Simulation summary

Crystal & Symmetry & System & Functional & Energy of formation [eV/atom] & observed \\
\hline
monoclinic AgRu(SO4)2 & C2/m, No. 12 & - & r²SCAN & -1.2 & - \\
triclinic Pd3Au3Zn2Al4 & P1, No. 1 & - & r²SCAN & -0.6 & - \\
tetragonal Sr4CoNi3B4N4 & P-42m, No. 111 & - & r²SCAN & -0.8 & - \\
orthorhombic Sc2Ni4Al3 & Cmce, No. 64 & - & r²SCAN & -0.6 & - \\
monoclinic Ti2Pd10AgAu5In2 & C2/m, No. 12 & - & r²SCAN & -0.4 & - \\
triclinic Rb12As4Se11 & P1, No. 1 & - & HSE06+D3 & -1.0 & - \\
Cu2MgSnTe4 & I-42m & - & r2SCAN+rVV10 & -0.4 & - \\
monoclinic Na3CaBiO5 & C2/m, No. 12 & - & r2SCAN+rVV10 & -1.9 & - \\
Lu2Sn2O7 & Fd-3m & - & r²SCAN & -2.8 & - \\
tetragonal Zn2AuInTe4 & I-42m, No. 121 & - & HSEsol & -0.4 & - \\
cubic Bi2O3 & I213, No. 199 & - & r²SCAN & -1.2 & Bi2O3 (monoclinic, P21/c): formation enthalpy -574 kJ/mol (298 K) \\
rhombohedral Cu2Ge2Te3 & R-3m, No. 166 & - & r²SCAN & 0.0 & - \\
monoclinic RbBa2AgHg2Se2S2F2 & C2/m, No. 12 & - & r²SCAN & -1.7 & - \\
UZr2C3 & Immm & - & r²SCAN & -0.8 & - \\
monoclinic Cs2AgCuTeS & P2/m, No. 10 & - & HSE06+D3 & -0.7 & - \\
hexagonal BN & P63/mmc, No. 194 & - & r2SCAN+rVV10 & -1.4 & formation enthalpy -254 kJ/mol (hexagonal (graphite-like)) \\
orthorhombic LiAl5Sb5I & Pmn21, No. 31 & - & HSEsol & -0.4 & - \\
cubic ScTi7N8 & Fm-3m, No. 225 & - & r²SCAN & -2.0 & - \\
cubic V8O7 & Fm-3m, No. 225 & - & r²SCAN & -2.1 & - \\
triclinic CdIn32Sn8S31 & P1, No. 1 & - & HSEsol & -0.6 & - \\
hexagonal BaInAlO4 & P63, No. 173 & - & r²SCAN & -2.7 & - \\
triclinic Nb4Mo14Ru2B20H & P1, No. 1 & spin polarisation off & r²SCAN & -0.5 & - \\
HgTi4Se8I & R3m & - & r2SCAN+rVV10 & -1.0 & - \\
Cs2Au & R-3m & - & r2SCAN+rVV10 & -0.2 & - \\